Calculated properties

Ba9La2Ti12O36 (Cm), (100) surface
functional: r2SCAN
remark: may be polar
surface energy γ: 1.38 J/m2

monoclinic Tb₆IrSe₅ (C2/m), (131)-oriented surface
functional: r2SCAN
surface energy γ: 0.75 J/m2

trigonal InGaTeO₆ (P312), (101̄1)-oriented surface
functional: r2SCAN
remark: may be polar
surface energy γ: 1.39 J/m2

orthorhombic Zr₅Pb₂Te (Cmcm), (110)-oriented surface
functional: r2SCAN+rVV10
surface energy γ: 1.33 J/m2

ZrTaSiBO8 (I-4m2), (100) surface
functional: r2SCAN
surface energy γ: 0.90 J/m2

rhombohedral IrBO₃ (R3̄c), (0001)-oriented surface
functional: r2SCAN
remark: may be polar
surface energy γ: 1.79 J/m2

orthorhombic CsAgCdTeSe (Pnma), (101)-oriented surface
functional: r2SCAN+rVV10
surface energy γ: 0.44 J/m2

cubic Ca₃MgO (Pm3̄m), (211)-oriented surface
functional: r2SCAN
surface energy γ: 0.72 J/m2

orthorhombic K₃CuSn₄ (Pmmn), (100)-oriented surface
functional: r2SCAN
surface energy γ: 0.28 J/m2

orthorhombic CaRuO₃ (Pnma), (121)-oriented surface
functional: r2SCAN
surface energy γ: 1.43 J/m2

cubic La₄Sn₃ (I4̄3d), (211)-oriented surface
functional: r2SCAN
surface energy γ: 0.94 J/m2

La4Ni3O10 (Cmce), (001) surface
functional: r2SCAN
surface energy γ: 1.29 J/m2